{"formula": "SiH3(NiPr2) adsorbed on Si(111)-(1×1)-H with monolayer H termination of the top Si atoms", "case": "coverage 0.87 per nm², intact", "xc": "r2SCAN+rVV10", "smallest interatomic distance between non-bonded adsorbate Si and surface H atoms [Å]": 2.87, "largest Si-H bond length change upon adsorption [Å]": -0.012}